Simulation summary

formula; system; theory; remark; ¹⁷O C_Q [MHz]
amorphous InGaZnO4; "O atom (bonded to 2 Ga and 1 Zn; 3.51 Å from the defect) at an O vacancy (charge 0; the missing O was bonded to 2 In, 1 Ga and 1 Zn; nearest metals Ga at 1.4 Å, In at 2.0 Å, Zn at 2.5 Å, In at 2.7 Å and Zn at 3.2 Å)"; LAK on r²SCAN geometries; "such values missed their lab check; a learned potential made the glass"; 4.73